Simulation summary

r2SCAN+rVV10 gives NbTe4 (111) [P4/mcc]/MoS2 (0001) [P63/mmc] a shortest distance across of 3.32 Å and an interface dipole of -0.225 eV.
HSE06 + spin-orbit coupling gives ZnSeTe (56.25% Te)/CdSe, (001) orientation, at the in-plane lattice constant of CdSe an electron barrier from the first layer into the second of -0.881 eV, a hole barrier from the first layer into the second of 0.614 eV, a calculated first layer's gap of 1.65 eV and a calculated second layer's gap of 1.39 eV.
r2SCAN+rVV10 gives a RuAl (110)/Ti-terminated Ti2SC (0001) stack a work of separation of 4.65 J/m², a work of adhesion (at most twice the metal's surface energy) of 4.65 J/m², a contact angle of 44.0 degrees and a spacing of 2.29 Å.
r2SCAN meta-GGA predicts that Y deposited on BAs (001) has an interface energy of -2.09 J/m².
r2SCAN+rVV10 gives RuSe2 (100) [Pa-3]/CaSe (100) [Fm-3m] a work of separation of 0.870 J/m², a shortest distance across of 2.85 Å and an interface dipole of 1.16 eV.
r2SCAN+rVV10 gives WC (10-10) [P-6m2]/CdSe (100) [F-43m] a shortest distance across of 1.94 Å and an interface dipole of 0.982 eV.
r2SCAN+rVV10 with HSE06 band edges predicts that Mo0.5W0.5S2 on WTe2 (remark: this method failed a lab check: barrier for holes) has a hole barrier from the lower sheet into the upper of 1.28 eV.
r2SCAN+rVV10 with HSE06 band edges gives Y2SiO5 (20-1) [C2/c] contacted by WC (10-11) [P-6m2], coincidence cell 2 (remark: this method failed a lab check: a barrier's change between two metals on one substrate) an electron barrier of 2.07 eV and a hole barrier of 4.49 eV.